DFT results

HZO (I41/a, #88), shear strain of +4.5% between the [110] and [001] directions / PET-OMat-S (machine-learned potential) / strain energy 0.968 meV atom⁻¹ / shear stress component 0.549 GPa
Hf2ZrTiO8 (P-42m, #111), (001) in-plane biaxial strain of +1.2% / GGA-PBEsol / strain energy 3.995 meV atom⁻¹ / average of the two in-plane principal stresses (tension taken as positive) 5.312 GPa
TiMo2ReS8 (P-6m2), +3% shear strain between [11-20] and [1-100] / rev-vdW-DF2 / strain energy 2.176 meV atom⁻¹ / shear stress component 1.352 GPa
ZnCdO2 (P4/mmm), +1.2% biaxial strain in the (100) plane / MACE-MPA-0 (machine-learned potential) / strain energy 2.410 meV atom⁻¹ / average of the two in-plane principal stresses (tension taken as positive) 2.639 GPa
Pb4S2SeTe (Cmmm, #65), -1% [010] uniaxial strain / GGA-PBE / strain energy 1.149 meV atom⁻¹ / axial stress under uniaxial loading (tensile positive) -1.232 GPa
Ga2SeS, two-dimensional crystal, +4.5% equibiaxial in-plane strain / PBE+D3(BJ) / strain energy 33.08 meV atom⁻¹ / mean normal membrane stress (tension positive) 3.613 N/m
InGaPAs (R3m), +2.4% biaxial strain in the (0001) plane / GFN1-xTB (tight binding) / strain energy 9.551 meV atom⁻¹ / average of the two in-plane principal stresses (tension taken as positive) 2.523 GPa
ZB gallium arsenide, -1.5% [111] uniaxial strain / PBE+D3(BJ) / strain energy 1.958 meV atom⁻¹ / axial stress under uniaxial loading (tensile positive) -1.851 GPa